Q: What does r²SCAN+rVV10 give for C8H20Cu3N2O14P4 [P-1]?
A: The net magnetization is 0.0 μB/atom.

Q: What does r2SCAN meta-GGA give for Sc$_{6}$C$_{2}$O [Pnnm]?
A: The net magnetization is 0.2 μB/atom.

Q: What does r2SCAN meta-GGA give for Sc$_{2}$MgN [P6$_{3}$/mmc]?
A: The net magnetization is 0.0 μB/atom.

Task: estimate the r²SCAN+rVV10 result for C$_{4}$H$_{12}$Cu$_{3}$N$_{20}$ [P$\bar{1}$].
Answer: net magnetization 0.0 μB/atom

Task: estimate the r²SCAN+U result for BaZnCrF$_{7}$ [P2$_{1}$/c].
Answer: net magnetization 0.3 μB/atom

Q: What does r2SCAN meta-GGA give for RbRu(SO$_{4}$)$_{2}$ [C2/m]?
A: The net magnetization is 0.0 μB/atom.

Q: What does r²SCAN+U give for MnOF [C2]?
A: The net magnetization is 1.3 μB/atom.

Task: estimate the r2SCAN meta-GGA result for monoclinic sodium barium indium fluoride Na2BaInF8 [P2/m, No. 10].
Answer: net magnetization 0.0 μB/atom